Simulation summary

BaPbSn2O6 (space group P4/mmm), -0.5% uniaxial deformation along [001]
functional: r²SCAN
mean transverse strain: 0.122 %

Cs2RbFeF6 (space group Fm-3m)
functional: PBE+U
computed gap between filled and empty bands at the mesh's k-points, which can be wider than the band gap (0 if under 0.1 eV): 4.09 eV

Nb2NAsO (space group P2/m), at 2 GPa
functional: GGA-PBEsol
lattice constant a: 5.271 Å
lattice constant b: 2.862 Å
lattice constant c: 6.396 Å
density: 5.441 g/cm³
mean distance to the nearest neighbour: 2.173 Å
shortest distance from N to its first shell of neighbours: 2.038 Å

Nb2AsP (space group Imm2), +0.75% uniaxial deformation along [001]
functional: GGA-PBEsol
remark: doubtful
density of states within about 0.2 eV of the Fermi level: 0.177 states/eV per atom